- Sr4FeO5 in C2: r2SCAN+rVV10 magnetic moment 0.00 μB/atom
- strontium magnesium tungstate (Sr2MgWO6) in I4/m: DD-r2SCANH with spin-orbit coupling difference between the lowest direct and fundamental band gaps (E_dir − Eg) in DD-r2SCANH 0.02 eV
- MoCoSi in Cmcm: DFT-PBE V/N 12.2 A^3/atom
- NaV2Br6 in Fdd2: r2SCAN+U magnetic moment 0.56 μB/atom
- Nb3SBr7 in P3m1: DD-r2SCANH with spin-orbit coupling difference between the lowest direct and fundamental band gaps (E_dir − Eg) in DD-r2SCANH 0.00 eV
- Lu6FeSb2 in P-62m: DFT-PBE magnetic moment 0.08 μB/atom
- orthorhombic FeAlO3: r2SCAN+U maximum on-site magnetic moment 3.86 Bohr magnetons, net magnetization 0.00 T, energy gain of the FM state over the most stable alternative spin configuration -174 meV per magnetic atom [experiment: saturation moment per atom 0.08 μB (orthorhombic, powder, approximate, spontaneous magnetization per Fe)]
- Y2CuMnO6 in P2_1/c: DFT-r2SCAN density ρ 5.99 g/cm^3, signed distance to the hull of all other phases (positive above) 6 meV/atom, crystal binding energy relative to isolated atoms 5.98 eV per atom
- Pd8Au in I4/mmm: DFT-PBE density ρ 12.40 g/cm^3, signed distance to the hull of all other phases (positive above) 2 meV/atom, crystal binding energy relative to isolated atoms 3.66 eV per atom, total density of states (TDOS) at EF 2.18 per eV per atom
- RaMnO3 in P6_3/mmc: r2SCAN+U density ρ 7.54 g/cm^3
- MnNiP in Pnma: r2SCAN+rVV10 maximum on-site magnetic moment 3.39 Bohr magnetons, net magnetization 0.00 T, abs(P(EF)) 0.0 %, energy gain of the FM state over the most stable alternative spin configuration -72 meV per magnetic atom
- ScMgPdCu in P4/nmm: DFT-PBEsol density ρ 6.09 g/cm^3, total density of states (TDOS) at EF 0.55 per eV per atom